DFT results

Q: What does transition-state theory on r2SCAN+rVV10 (no better than guessing on published processes) give for the initial uptake of dichlorobis(cyclopentadienyl)hafnium after the inhibitor (dimethylamino)trimethylsilane (100 Pa; a full layer wherever it stays) on bare W(110) versus amorphous Si3N4 with 4.3 NH2 and 4.3 NH per nm² (precursor pressure of 10 Pa) (remark: this method missed its lab check on sticking probabilities; first steps on ideal surfaces, not a film's selectivity; one patch of a glass that a learned potential made; the reference surface relaxed to a lower form; the slab has a lower form; this approach missed its lab check on selectivity; uptake on W(110) is rough)?
A: The decadic logarithm of the uptake rate ratio r(W(110))/r(Si3N4) at 150 °C is 0.8, the decadic logarithm of the uptake rate ratio r(W(110))/r(Si3N4) at 250 °C is 0.1 and the decadic logarithm of the uptake rate ratio r(W(110))/r(Si3N4) at 350 °C is -0.1.